CsAlO2 (Fd-3m)
functional: r2SCAN
modulus of rigidity (G): 53 GPa
E-modulus: 135 GPa

SnCdGeAsP (P1), (110)-oriented surface
functional: r2SCAN
specific surface energy: 0.61 J m-2